Calculated properties

Q: What does r2SCAN meta-GGA give for an In atom (bonded to 6 O; 2.52 Å from the defect) at interstitial H (charge -1; as a hydroxyl; nearest metals Ga at 2.4 Å, In at 2.5 Å, Zn at 2.5 Å, In at 2.8 Å and In at 2.8 Å) in amorphous InGaZnO4 cooled from the melt at 270 K/ps (remark: not checked against measurements; a learned potential made the glass; metals trap two of the electrons, and in HSE06 such forms are almost never as stable as charge +1; includes a lasting rearrangement of the glass; without the cell's charged background, about 0.2 eV higher per unit of positive charge; with the core hole its sign may differ)?
A: The initial-state In 1s binding-energy shift (relative to its element's mean in the defect-free film) is 0.42 eV and the initial-state In 1s binding-energy shift (relative to the same atom without the defect) is 0.08 eV.